Computed values

Calculations on aqueous [Ce(C6H4O2)2(OH)(H2O)]²⁻ (roughly trigonal prismatic, doublet, ligand bound by 4 phenolic O; ligand, in any protonation state: catecholate) with B3LYP-D4/C-PCM with no outer waters yield a shortest bond length from Ce to the ligand's phenolic O of 2.379 Å, a longest bond length from Ce to the ligand's phenolic O of 2.496 Å, a r(Ce-OH) of 2.320 Å and a d(Ce–OH2) of 2.833 Å.